Computed values

According to r2SCAN+U+rVV10, Co3CrO8 (C2/m) has a ⟨μ_spin(Cr)⟩ including induced moments of 2 μ_B.

At the r²SCAN level, Bi2(SeO4)(TeO3)2 (C2/c) shows a 6s orbital population per Bi atom (occupied states) of 1.8, a band center ε_6s − E_VBM of occupied Bi states of -7.68 eV, a 6p orbital population per Bi atom (occupied states) of 1.3, a band center ε_6p − E_VBM of occupied Bi states of -3.50 eV, a 5s orbital population per Te atom (occupied states) of 1.4 and a band center ε_5s − E_VBM of occupied Te states of -7.69 eV.

According to r²SCAN, Ta5Mo3 (P2/m) has a L* value of 79, a CIELAB red-green coordinate a* of 0.00, a b* value of 2 and a chroma C* of 2.

At the r2SCAN+rVV10 level, Ba2MnUTe5 (Cmc21) shows a net magnetic moment μ of 0.8 Bohr magnetons per atom.